Simulation summary

compound  symmetry  case  functional  remark  result
trigonal tellurium  -  -2.25% strain applied along the [11$\bar{2}$0] axis  PBEsol  -  average transverse strain 0.602 %
ferroelectric orthorhombic hafnium oxide  -  -  PBE  doubtful: it includes the strain energy of another functional's geometry  energy relative to the P21/c phase 26.28 meV/atom
MgZn3O4  Pm  +1.5% biaxial strain in the (010) plane, other dimensions held  r2SCAN  -  reciprocal of the direction-averaged inverse hole effective mass 0.754 m₀; total energy per atom referenced to zero strain 5.180 meV/atom; mean biaxial stress (tension positive) 4.672 GPa
Hf1 Si4 Ti2 W1  #6  +0.8% strain applied along the [100] axis  PBEsol  -  mean density of states in a window of roughly ±0.2 eV centred on E$_F$ 0.550 states/eV per atom; total energy per atom referenced to zero strain 0.655 meV/atom; uniaxial stress (+ tensile, − compressive) 2.099 GPa
Co1 W5  #65  -  PBEsol  -  V/N 15 Å^3/atom
C2 Nb1 Si1  #186  -  PBEsol  -  formation energy from the elements 0.1 eV per atom
Mo1 N2 Nb1  #164  -  PET-OMAD-S (machine-learned potential)  -  B$_0$ 330 GPa
Al6 Co1 Pt5  #65  -  r2SCAN  doubtful: it relaxed to a cell whose proportions differ from the given one's by over 8%  magnetic moment 0.2 μB per atom
Hf1 O6 Sr2 Zr1  #123  -  PBE  -  formation energy from the elements -3.3 eV per atom
Au2 Br3 Cl3 Cs2  #42  -3.6% biaxial strain parallel to (100)  PET-OMAD-S (machine-learned potential)  doubtful: this method may have relaxed the cell to another structure than the given one  total energy per atom referenced to zero strain -1.798 meV/atom; mean biaxial stress (tension positive) -1.265 GPa
Cr1 F12 K4 Pt1  #166  +0.5% biaxial strain parallel to (0001)  HSEsol  -  calculated electronic band gap 0.0 eV
HfOSe  F-43m  -  PBE  -  lowest ω$_{opt}$(Γ) (< 0 if imaginary) -120.5 cm⁻¹
Au1 Ni5 Zn6  #47  +1% biaxial strain parallel to (100)  PBEsol  -  V/N 12 Å^3/atom
sulvanite-type copper tantalum sulfide  #215  -  PBEsol  -  lowest ω$_{opt}$(Γ) (< 0 if imaginary) 90.32 cm⁻¹
AlBNP  P3m1  -  PBEsol  -  lowest ω$_{opt}$(Γ) (< 0 if imaginary) 178.0 cm⁻¹
C6 Nb3 Ta1 V2  #12  +1.6% strain applied along the [010] axis  PBEsol  -  V/N 10 Å^3/atom